{"compound": "near-interface N vacancy complexed with 2 H atoms for Si3N4 on the polar faces of GaN", "system": "depth 6.0 Å in the GaN, N-polar (000-1) face against Si3N4, interface 2", "method": "HISS", "remark": "one site in one model; its depth differs with its charge; the same calculation in HSE06 missed its lab check", "thermodynamic charge transition level ε(+3/+1) referenced to the GaN valence band maximum [eV]": 2.14}